Simulation summary

According to transition-state theory on optB88-vdW//r2SCAN+rVV10 (no better than guessing on published processes), the initial uptake of MoOCl4 with no inhibitor on Si0.5Ge0.5(100), with OH on each dimer's Si and H on its Ge, on alternate sides of the row versus amorphous SiO2 with 4.1 OH per nm² (p_precursor = 10 Pa) (remark: r2SCAN+rVV10 missed its lab check on sticking probabilities; first steps on ideal surfaces, not a film's selectivity; one patch of a glass that a learned potential made; the slab has a lower form; this approach missed its lab check on selectivity) has a log10 of the uptake rate on hydroxylated SiGe over that on SiO2 (250 °C) of 1.1, a log10 of the uptake rate on hydroxylated SiGe over that on SiO2 (400 °C) of 1.9 and a log10 of the uptake rate on hydroxylated SiGe over that on SiO2 (550 °C) of 2.4.